First-principles data

At the transition-state theory on ωB97M-V//r2SCAN+rVV10 level, tetrakis(dimethylamido)hafnium adsorbed on a full inhibitor layer of acetic acid (bound by AcOH + OH* → C2H3O2* + H2O; 3.4 per nm²) on amorphous SiO2 surface with an OH density of 4.1 nm⁻² (cell footprint 1.45 nm²) (remark: not checked against measurements; one patch of a glass that a learned potential made; the slab has a lower form; with estimated vibrations) shows an Arrhenius activation energy of molecular desorption at 250 °C of 1.06 eV, a lg(k_des/s⁻¹), molecular desorption, T = 150 °C of 9.6 and a lg(k_des/s⁻¹), molecular desorption, T = 250 °C of 12.0.
At the transition-state theory on optB88-vdW//r2SCAN+rVV10 level, TiCl4 adsorbed on a full inhibitor layer of acetylacetone (enol) (bound by Hacac → C5H7O2* + ½ H2; 2.5 per nm²) on bare Ru(0001) (1.57 nm² cell) (remark: not checked against measurements; with estimated vibrations) shows an Arrhenius activation energy of molecular desorption at 250 °C of 0.74 eV, a lg(k_des/s⁻¹), molecular desorption, T = 150 °C of 7.4, a lg(k_des/s⁻¹), molecular desorption, T = 250 °C of 9.1 and a lg(k_des/s⁻¹), molecular desorption, T = 350 °C of 10.2.